Relaxed structures from a DFT study of interstitial Cu at the P core of the 30° Shockley partial in GaP (F-43m)

They can include metastable forms and reference structures, such as a clean host or a free molecule. Learned potentials proposed many of the starting structures, and made any amorphous part.

The defect in the dipole's cell (CuGa288P288, charge +1), relaxed in r2SCAN:
577
Lattice="20.6184 -18.908 0.9328 19.5518 18.908 -0.8187 0 0 15.4207" pbc="T T T"
P 12.015 9.047 -0.344
Ga 27.616 9.823 -0.278
P 16.534 5.898 -0.174
Ga 25.439 6.667 -0.197
P 18.739 9.034 -0.156
P 25.408 9.026 -0.201
Ga 14.26 9.826 -0.223
Ga 20.965 9.814 -0.151
P 14.286 12.19 -0.197
P 21.07 2.742 -0.066
Ga 16.601 3.544 -0.111
Ga 23.288 3.527 -0.092
P 23.222 5.886 -0.145
Ga 18.766 6.675 -0.143
P 20.966 12.174 -0.116
Ga 16.527 12.971 -0.125
Ga 23.183 12.958 -0.145
P 23.208 15.318 -0.071
Ga 14.63 0.405 0.049
Ga 21.183 0.384 0.045
P 16.591 15.331 -0.042
Ga 18.83 16.133 -0.016
P 12.474 -0.436 0.137
Ga 25.831 -2.748 0.23
Ga 12.496 -2.798 0.267
P 28.169 -6.67 0.388
Ga 10.308 -6.065 0.443
P 10.354 -3.749 0.44
P 30.427 -3.45 0.388
Ga 30.409 -5.836 0.481
P 8.066 -6.741 0.57
Ga 5.855 -2.786 0.687
Ga 32.694 -2.703 0.827
P 5.904 -0.41 0.824
Ga 3.754 0.427 0.93
P 39.643 -0.407 1.061
Ga 37.439 0.395 1.119
P 32.87 -0.357 1.229
P 4.057 2.775 1.156
Ga 6.324 3.548 1.218
P 6.384 5.908 1.319
Ga 33.165 3.596 1.441
P 33.202 5.948 1.474
Ga 8.637 6.666 1.499
P 9.211 -0.588 1.608
P 10.985 2.705 1.623
P 30.953 2.883 1.608
Ga 28.757 6.721 1.609
P 28.74 9.07 1.629
Ga 10.894 9.862 1.559
Ga 13.215 3.538 1.731
P 13.162 5.897 1.658
P 26.558 5.898 1.722
Ga 15.402 6.681 1.739
P 15.386 9.041 1.718
Ga 24.296 9.807 1.734
P 17.725 2.749 1.84
P 24.406 2.745 1.839
Ga 19.951 3.531 1.85
Ga 26.615 3.534 1.776
P 19.884 5.888 1.793
Ga 22.108 6.668 1.783
P 22.077 9.028 1.773
Ga 17.622 9.821 1.77
P 17.636 12.182 1.804
P 24.288 12.166 1.765
Ga 19.865 12.969 1.822
P 28.888 -0.393 1.882
Ga 24.537 0.386 1.937
P 19.916 15.331 1.903
Ga 22.139 16.132 1.884
P 15.652 -0.395 2.03
P 22.324 -0.404 1.973
Ga 11.304 0.386 1.985
Ga 17.866 0.396 1.99
P 18.011 -16.144 2.122
Ga 20.233 -15.345 2.09
P 20.237 -3.545 2.105
Ga 15.784 -2.75 2.126
Ga 22.462 -2.76 2.109
P 20.296 -12.984 2.165
Ga 15.865 -12.188 2.221
Ga 22.527 -12.197 2.175
P 15.87 -9.829 2.243
P 22.55 -9.835 2.202
Ga 24.786 -9.052 2.246
Ga 18.092 -9.047 2.202
P 18.07 -6.687 2.185
P 24.779 -6.69 2.22
Ga 20.296 -5.903 2.171
P 13.577 -3.562 2.209
P 26.974 -3.537 2.199
Ga 9.161 -2.88 2.249
Ga 29.207 -2.711 2.24
Ga 30.941 0.624 2.241
Ga 13.617 -5.92 2.255
Ga 27.016 -5.897 2.289
P 29.279 -9.863 2.392
Ga 11.414 -9.088 2.364
P 11.412 -6.732 2.387
P 31.534 -6.667 2.443
Ga 6.945 -5.964 2.504
P 6.966 -3.611 2.564
Ga 7.205 0.399 2.631
Ga 33.786 -5.911 2.652
P 33.839 -3.549 2.736
Ga 36.103 -2.778 2.827
P 2.732 -0.407 2.863
Ga 0.532 0.404 2.919
P 36.339 -0.419 3.029
Ga 34.146 0.359 3.126
P 7.497 2.714 3.134
P 34.249 2.751 3.326
Ga 32.098 6.705 3.422
Ga 9.775 3.452 3.474
Ga 29.886 3.689 3.547
P 9.774 5.839 3.459
P 29.857 6.015 3.538
P 12.015 9.045 3.513
Ga 12.013 6.668 3.561
Ga 14.258 9.829 3.633
Ga 27.625 9.82 3.572
P 14.352 2.75 3.702
P 27.727 2.754 3.697
Ga 16.593 3.535 3.748
P 16.529 5.892 3.682
P 23.227 5.888 3.708
Ga 18.763 6.673 3.713
Ga 25.444 6.674 3.655
P 18.74 9.033 3.699
P 25.411 9.034 3.653
Ga 20.968 9.817 3.705
P 14.278 12.196 3.661
P 20.977 12.18 3.737
Ga 16.52 12.971 3.734
Ga 23.199 12.969 3.709
Ga 27.803 0.37 3.826
P 21.075 2.744 3.786
Ga 23.291 3.528 3.761
P 16.574 15.332 3.823
P 23.252 15.334 3.78
Ga 18.811 16.131 3.843
P 19.005 -0.4 3.909
P 25.606 -0.407 3.904
Ga 14.483 0.405 3.925
Ga 21.215 0.388 3.891
P 21.332 -16.137 4.012
Ga 23.568 -15.338 4.023
P 16.909 -3.551 4.046
Ga 19.127 -2.756 4.023
P 12.23 -0.392 4.038
Ga 16.904 -15.352 4.066
P 16.963 -12.986 4.133
P 23.64 -12.979 4.106
Ga 19.185 -12.197 4.1
P 19.201 -9.834 4.127
Ga 21.429 -9.049 4.126
P 21.413 -6.689 4.108
Ga 16.966 -5.91 4.115
Ga 23.646 -5.908 4.132
P 23.589 -3.55 4.06
Ga 25.82 -2.757 4.093
Ga 12.454 -2.729 4.096
Ga 25.882 -12.197 4.169
P 25.916 -9.831 4.187
Ga 14.768 -9.063 4.183
P 14.746 -6.703 4.16
P 28.172 -6.667 4.243
P 30.442 -3.445 4.239
P 12.552 -9.854 4.256
Ga 28.16 -9.044 4.293
Ga 10.227 -5.947 4.269
Ga 30.414 -5.833 4.333
P 10.192 -3.484 4.306
P 8.039 -6.728 4.428
Ga 5.923 -2.782 4.537
P 6.186 -0.419 4.635
Ga 32.731 -2.734 4.669
Ga 31.01 0.621 4.723
Ga 3.935 0.4 4.752
P 39.58 -0.408 4.933
Ga 37.378 0.397 5.003
P 4.088 2.762 5.001
P 33.061 -0.414 5.074
Ga 6.342 3.537 5.059
P 6.393 5.902 5.162
Ga 33.186 3.602 5.277
P 33.209 5.952 5.333
Ga 8.642 6.667 5.348
P 30.989 2.868 5.426
Ga 10.894 9.864 5.413
P 10.942 2.683 5.505
P 13.15 5.88 5.518
Ga 28.75 6.72 5.49
P 28.729 9.071 5.495
Ga 13.196 3.515 5.598
Ga 26.606 3.536 5.613
P 19.886 5.888 5.646
P 26.551 5.899 5.578
Ga 15.395 6.672 5.594
Ga 22.11 6.667 5.636
P 15.383 9.035 5.571
P 22.076 9.026 5.628
Ga 17.62 9.817 5.623
Ga 24.295 9.802 5.592
P 24.281 12.16 5.627
P 29.066 -0.343 5.728
P 24.398 2.744 5.696
P 17.731 2.751 5.693
Ga 19.956 3.531 5.703
P 17.638 12.178 5.655
Ga 19.867 12.968 5.673
P 19.922 15.33 5.747
Ga 22.144 16.138 5.725
P 15.674 -0.393 5.83
P 22.302 -0.407 5.844
Ga 17.887 0.399 5.812
Ga 24.506 0.385 5.817
Ga 20.222 -15.342 5.948
P 17.997 -16.142 5.981
P 20.292 -12.981 6.021
Ga 22.522 -12.19 6.032
P 18.07 -6.688 6.048
Ga 20.296 -5.904 6.03
P 13.608 -3.546 6.039
P 20.233 -3.546 5.968
Ga 22.458 -2.762 5.969
Ga 15.849 -2.737 5.972
Ga 11.176 0.383 6.043
Ga 15.871 -12.186 6.076
P 15.873 -9.827 6.105
P 22.551 -9.828 6.058
Ga 18.095 -9.047 6.062
Ga 24.789 -9.045 6.103
P 24.786 -6.681 6.075
Ga 13.671 -5.963 6.105
Ga 27.026 -5.885 6.143
Cu 11.403 -4.427 6.117
P 26.997 -3.519 6.051
Ga 29.236 -2.679 6.088
P 29.281 -9.863 6.244
Ga 11.418 -9.165 6.192
P 11.406 -6.779 6.2
P 31.531 -6.665 6.3
Ga 6.937 -5.976 6.383
Ga 9.105 -2.846 6.389
Ga 33.781 -5.908 6.518
P 6.927 -3.629 6.461
P 33.827 -3.545 6.614
Ga 36.087 -2.766 6.694
P 2.764 -0.4 6.652
Ga 0.558 0.404 6.726
Ga 7.072 0.42 6.687
P 36.27 -0.403 6.926
Ga 34.058 0.418 7.049
P 7.459 2.744 7.011
P 9.156 -0.574 7.071
P 34.237 2.783 7.193
Ga 9.753 3.473 7.348
P 9.765 5.852 7.317
Ga 32.091 6.711 7.281
Ga 29.894 3.585 7.383
P 29.873 5.946 7.386
Ga 12.01 6.672 7.417
P 12.015 9.047 7.367
Ga 27.614 9.817 7.441
P 27.709 2.77 7.542
P 16.535 5.9 7.537
Ga 25.438 6.665 7.515
P 25.406 9.024 7.511
Ga 14.26 9.826 7.488
P 14.286 12.19 7.513
Ga 27.881 0.417 7.62
P 14.376 2.749 7.556
P 21.07 2.742 7.644
Ga 16.603 3.546 7.601
Ga 23.288 3.527 7.619
P 23.221 5.885 7.566
Ga 18.767 6.676 7.568
P 18.739 9.034 7.555
Ga 20.966 9.814 7.561
P 20.966 12.174 7.594
Ga 16.527 12.971 7.585
Ga 23.183 12.958 7.569
P 23.203 15.318 7.641
P 25.666 -0.395 7.73
P 16.591 15.331 7.668
Ga 18.83 16.134 7.694
P 18.968 -0.398 7.774
Ga 14.638 0.41 7.768
Ga 21.185 0.385 7.756
P 21.34 -16.138 7.857
Ga 16.903 -15.348 7.929
Ga 23.577 -15.341 7.866
P 16.893 -3.546 7.922
P 23.599 -3.543 7.913
Ga 19.115 -2.754 7.884
Ga 25.831 -2.748 7.94
P 12.475 -0.416 7.851
P 16.963 -12.983 7.992
P 23.643 -12.981 7.953
Ga 19.185 -12.196 7.958
Ga 25.887 -12.206 8.018
P 19.204 -9.834 7.985
P 25.917 -9.838 8.04
Ga 14.756 -9.06 8.042
Ga 21.432 -9.048 7.983
P 14.735 -6.696 8.05
P 21.418 -6.687 7.964
Ga 16.958 -5.907 7.975
Ga 23.651 -5.903 7.987
Ga 12.523 -2.76 8.028
P 12.533 -9.833 8.132
Ga 28.159 -9.048 8.147
P 28.169 -6.67 8.099
P 30.427 -3.45 8.099
Ga 10.293 -6.095 8.203
Ga 30.409 -5.835 8.191
P 10.343 -3.737 8.186
P 8.051 -6.745 8.285
Ga 5.846 -2.783 8.406
Ga 32.695 -2.703 8.537
P 5.904 -0.408 8.537
Ga 3.753 0.428 8.641
P 39.643 -0.407 8.772
Ga 37.439 0.395 8.829
P 32.87 -0.357 8.939
P 4.057 2.775 8.867
Ga 6.324 3.548 8.93
P 6.383 5.908 9.03
Ga 33.165 3.596 9.152
P 33.203 5.948 9.19
Ga 8.637 6.667 9.211
P 9.215 -0.589 9.329
P 10.985 2.705 9.336
P 30.953 2.883 9.32
Ga 28.757 6.721 9.322
P 28.741 9.07 9.345
Ga 10.894 9.862 9.269
Ga 13.216 3.538 9.445
P 13.162 5.896 9.369
P 26.558 5.898 9.434
Ga 15.402 6.681 9.45
P 15.386 9.041 9.428
Ga 24.297 9.807 9.448
Ga 26.616 3.534 9.487
P 19.884 5.889 9.503
Ga 22.108 6.669 9.494
P 22.078 9.028 9.484
Ga 17.622 9.821 9.48
P 17.636 12.182 9.515
P 24.289 12.167 9.478
Ga 19.864 12.969 9.533
P 28.888 -0.393 9.593
Ga 24.538 0.386 9.647
P 17.725 2.749 9.552
P 24.406 2.745 9.55
Ga 19.951 3.531 9.561
P 19.915 15.33 9.614
Ga 22.137 16.132 9.598
P 15.654 -0.396 9.746
P 22.324 -0.404 9.684
Ga 11.307 0.388 9.714
Ga 17.868 0.396 9.703
P 18.011 -16.144 9.832
Ga 20.233 -15.345 9.8
P 20.237 -3.544 9.819
Ga 15.79 -2.751 9.85
Ga 22.463 -2.76 9.821
P 20.296 -12.983 9.876
Ga 15.865 -12.188 9.933
Ga 22.527 -12.197 9.886
P 22.55 -9.835 9.913
Ga 18.093 -9.047 9.915
P 18.072 -6.687 9.901
P 24.779 -6.69 9.93
Ga 20.297 -5.903 9.883
P 13.584 -3.565 9.945
P 26.974 -3.537 9.909
P 15.871 -9.829 9.958
Ga 24.786 -9.052 9.956
Ga 13.616 -5.925 9.983
Ga 27.016 -5.897 10
Ga 29.207 -2.711 9.95
Ga 30.941 0.624 9.952
P 29.279 -9.863 10.102
Ga 11.416 -9.088 10.089
P 11.412 -6.734 10.127
Ga 9.159 -2.859 10.053
P 31.534 -6.667 10.153
Ga 6.947 -5.964 10.232
P 6.96 -3.61 10.276
Ga 7.202 0.4 10.348
Ga 33.786 -5.911 10.363
P 33.839 -3.549 10.446
Ga 36.103 -2.778 10.537
P 2.731 -0.407 10.573
Ga 0.531 0.404 10.63
P 36.339 -0.419 10.739
Ga 34.146 0.359 10.836
P 7.497 2.715 10.845
P 34.25 2.751 11.038
Ga 32.097 6.712 11.137
Ga 9.777 3.452 11.189
P 9.773 5.839 11.17
P 12.015 9.045 11.223
Ga 29.886 3.69 11.259
P 29.858 6.016 11.25
Ga 12.013 6.668 11.272
Ga 14.258 9.829 11.344
Ga 27.628 9.828 11.29
P 14.351 2.746 11.414
P 27.727 2.754 11.408
P 16.528 5.891 11.393
P 23.229 5.889 11.419
Ga 18.762 6.673 11.424
Ga 25.446 6.677 11.367
P 18.74 9.033 11.409
P 25.414 9.037 11.364
Ga 20.968 9.817 11.416
P 14.278 12.196 11.371
P 20.977 12.18 11.448
Ga 16.52 12.971 11.445
Ga 23.199 12.968 11.423
Ga 27.803 0.37 11.537
P 21.076 2.744 11.497
Ga 16.591 3.533 11.46
Ga 23.291 3.529 11.472
P 16.574 15.332 11.534
P 23.251 15.334 11.493
P 19.006 -0.401 11.621
P 25.606 -0.407 11.614
Ga 14.479 0.399 11.644
Ga 21.214 0.388 11.602
Ga 18.811 16.131 11.555
P 21.332 -16.137 11.722
Ga 23.568 -15.338 11.734
Ga 19.122 -2.756 11.737
Ga 16.904 -15.351 11.777
P 16.963 -12.985 11.845
P 23.64 -12.979 11.817
Ga 19.184 -12.197 11.811
P 19.2 -9.834 11.839
Ga 21.429 -9.049 11.837
P 21.413 -6.689 11.82
Ga 16.959 -5.906 11.828
Ga 23.646 -5.908 11.843
P 16.907 -3.548 11.769
P 23.589 -3.55 11.771
Ga 25.82 -2.757 11.803
P 12.234 -0.412 11.751
Ga 25.882 -12.197 11.88
P 25.916 -9.831 11.898
Ga 14.761 -9.056 11.896
P 14.743 -6.699 11.889
P 30.442 -3.445 11.949
Ga 12.441 -2.762 11.852
P 12.549 -9.85 11.98
Ga 28.16 -9.044 12.003
P 28.172 -6.667 11.953
Ga 10.253 -5.906 12.033
Ga 30.414 -5.833 12.044
P 10.225 -3.512 12.038
P 8.058 -6.723 12.14
Ga 5.923 -2.785 12.256
P 6.182 -0.421 12.347
Ga 32.732 -2.734 12.379
Ga 31.01 0.621 12.433
Ga 3.933 0.401 12.463
P 39.579 -0.408 12.644
Ga 37.378 0.397 12.713
P 4.088 2.762 12.712
P 33.061 -0.414 12.784
Ga 6.343 3.536 12.771
P 6.393 5.901 12.873
Ga 33.186 3.603 12.988
P 33.209 5.953 13.044
P 30.989 2.868 13.136
Ga 8.642 6.667 13.059
Ga 10.894 9.864 13.124
P 10.943 2.678 13.215
P 13.15 5.879 13.229
Ga 28.752 6.73 13.201
P 28.74 9.077 13.205
Ga 13.194 3.513 13.308
Ga 26.607 3.539 13.323
P 26.554 5.902 13.289
Ga 15.394 6.671 13.304
Ga 22.11 6.668 13.346
P 15.382 9.034 13.281
P 22.077 9.026 13.339
Ga 17.62 9.816 13.334
Ga 24.296 9.804 13.302
P 24.286 12.161 13.337
P 29.066 -0.343 13.438
P 17.73 2.749 13.403
P 24.399 2.745 13.406
Ga 19.954 3.531 13.413
P 19.886 5.888 13.357
P 17.638 12.178 13.366
Ga 19.867 12.968 13.383
Ga 22.145 16.137 13.436
P 15.674 -0.402 13.54
Ga 17.88 0.395 13.522
Ga 24.506 0.386 13.528
P 19.922 15.33 13.459
P 22.302 -0.407 13.554
P 17.998 -16.142 13.691
Ga 20.222 -15.342 13.659
P 20.292 -12.981 13.732
Ga 22.522 -12.189 13.742
Ga 20.293 -5.903 13.741
P 20.233 -3.545 13.679
Ga 15.785 -2.758 13.681
Ga 22.457 -2.762 13.679
Ga 15.87 -12.183 13.787
P 15.871 -9.825 13.816
P 22.551 -9.828 13.768
Ga 18.091 -9.045 13.772
Ga 24.788 -9.045 13.813
P 18.068 -6.685 13.759
P 24.787 -6.681 13.785
Ga 13.617 -5.925 13.813
P 13.579 -3.566 13.751
P 26.997 -3.519 13.761
Ga 29.236 -2.679 13.798
Ga 11.175 0.375 13.753
Ga 11.417 -9.086 13.904
P 11.409 -6.734 13.901
Ga 27.026 -5.885 13.854
P 29.281 -9.863 13.955
P 31.531 -6.665 14.01
Ga 6.944 -5.972 14.09
Ga 9.15 -2.881 14.082
Ga 33.781 -5.908 14.228
P 6.947 -3.624 14.168
P 33.826 -3.545 14.325
Ga 36.087 -2.766 14.405
P 2.763 -0.4 14.363
Ga 0.557 0.405 14.436
Ga 7.078 0.416 14.396
P 36.27 -0.403 14.637
P 7.459 2.742 14.722
P 9.155 -0.589 14.766
Ga 34.059 0.418 14.759
P 34.237 2.783 14.903
P 9.765 5.852 15.027
Ga 32.088 6.719 14.988
Ga 9.753 3.472 15.055
Ga 29.893 3.587 15.093
P 29.873 5.947 15.095
Ga 12.009 6.672 15.127
Ga 27.88 0.417 15.33
P 14.374 2.747 15.265
P 27.709 2.771 15.252
P 25.666 -0.395 15.441
P 18.967 -0.399 15.483
P 21.34 -16.138 15.568
Ga 16.903 -15.347 15.639
Ga 23.577 -15.341 15.577
P 16.887 -3.543 15.622
P 23.599 -3.543 15.623
Ga 19.106 -2.755 15.592
P 16.963 -12.983 15.701
P 23.643 -12.981 15.663
Ga 19.184 -12.196 15.669
Ga 25.887 -12.206 15.728
P 19.204 -9.833 15.694
Ga 21.432 -9.048 15.693
P 14.725 -6.691 15.741
P 21.418 -6.687 15.673
Ga 16.947 -5.902 15.683
Ga 23.651 -5.903 15.697
P 12.528 -9.829 15.831
P 25.917 -9.838 15.75
Ga 14.749 -9.052 15.75
Ga 28.159 -9.048 15.857
